Simulation summary

According to PBEsol, InGa<sub>2</sub>As<sub>3</sub> (P3m1) (-0.8% biaxial strain in the (10-10) plane) has a total energy per atom referenced to zero strain of 1.275 meV/atom and a mean in-plane stress (negative in compression) of -1.007 GPa.
According to MACE-MPA-0+D3(BJ) (machine-learned potential), Ga5AlAs6 (Cm) has an E<sub>form</sub> of -0.34 eV per atom.
According to r2SCAN, SrTiO3 (P4mm) (+1.6% biaxial strain in the (001) plane, other dimensions held) has a total energy per atom referenced to zero strain of 8.225 meV/atom and a mean in-plane stress (negative in compression) of 6.604 GPa.
According to PBEsol, Mg<sub>2</sub>GeSiN<sub>4</sub> (I-4) (at 10 GPa) has a static relative permittivity of 8.6.
According to HSE06, Cs<sub>4</sub>BiNbCl<sub>12</sub> (P-3m1) has a calculated band-gap energy of 1.63 eV.
At the PBEsol level, anti-K2NiF4-type Ca<sub>4</sub>Bi<sub>2</sub>O (-1.5% uniaxial strain along [001]) shows an atomic volume of 25.6 Å^3/atom.
According to LDA, Al<sub>3</sub>P<sub>2</sub>As (P3m1) has an electron effective mass m* of 0.32 m_0.
At the CHGNet 0.3.0+D3(BJ) (machine-learned potential) level, AlIn<sub>2</sub>Ga<sub>3</sub>As<sub>6</sub> (P31m) (+4.5% shear strain between [11-20] and [0001]) shows a total energy per atom referenced to zero strain of 0.740 meV/atom and a τ<sub>shear</sub> of 0.278 GPa.
According to PET-OMat-S (machine-learned potential), PtPdCo<sub>2</sub> (Pmmm) has a bulk modulus K of 149 GPa.
At the LAK level, Fe2CoNi (P4/mmm) (+1% uniaxial strain along [001], other dimensions held) shows a near-Fermi-level density of states (DOS, window half-width ≈ 0.2 eV) of 0.895 states/eV per atom, a Fermi-surface average of v<sub>F</sub> of 3.357 10⁵ m/s, a spin polarization around the Fermi energy of -70.58 % and a maximum site-projected spin moment of 3.058 μB.
At the GW (G₀W₀@PBE) level, zinc-blende HfC (F-43m) (remark: doubtful: the step to a band edge, which was taken from another method's bands, may not hold here) shows a calculated band-gap energy of 0.60 eV.
According to PBE, BiGeSbTe4 (P2) (+2.4% biaxial strain parallel to (001)) has a unit-cell edge length a of 7.587 Å, a b of 9.384 Å, a unit cell dimension c of 7.286 Å, a D<sub>calc</sub> of 6.226 g cm⁻³, an average nearest-neighbour interatomic distance of 2.881 Å and a shortest bond length from Bi to its first coordination sphere of 2.964 Å.